crystal, system, method, remark, result
"InGaZnO4 (amorphous, low density, 4.75 g/cm³)", "Ga atom (bonded to 4 O at 1.80 to 1.86 Å), quenched sample no. 6, free of defects", DFT-r2SCAN, such values missed their lab check; a learned potential made the glass, ⁷¹Ga quadrupole coupling C_Q (eQV_zz/h) 15.4 MHz; quadrupolar asymmetry parameter ηQ 0.64
am-Ga2O3, "Ga atom (bonded to 4 O and 1 H; to 5 O without the defect; 1.92 Å from the defect) at an O vacancy holding one H (charge +1; as H on metal; the missing O was bonded to 4 Ga; nearest metals Ga at 1.8 Å, Ga at 2.1 Å, Ga at 2.2 Å, Ga at 2.3 Å and Ga at 3.4 Å)", LAK on r²SCAN geometries, such values missed their lab check; a learned potential made the glass, ⁷¹Ga quadrupole coupling C_Q (eQV_zz/h) 14.7 MHz